First-principles data

r2SCAN run on amorphous indium zinc oxide with an atomic In:Zn ratio of 1:3, Zn atom (bonded to 4 O; 2.75 Å from the defect) at interstitial H (charge -1; as a hydroxyl; nearest metals Zn at 2.3 Å, Zn at 2.4 Å, Zn at 2.4 Å, In at 2.7 Å and Zn at 2.8 Å) (remark: not checked against measurements; a learned potential made the glass; it may ionize in a larger cell; metals trap two of the electrons, and in HSE06 such forms are almost never as stable as charge +1; includes a lasting rearrangement of the glass; without the cell's charged background, about 0.2 eV higher per unit of positive charge; with the core hole its sign may differ) finished: Zn 1s binding energy shift in the initial-state approximation, relative to the Zn mean in the pristine film = -0.60 eV, ΔEB(Zn 1s, initial state) with respect to the same site in the defect-free cell = -0.30 eV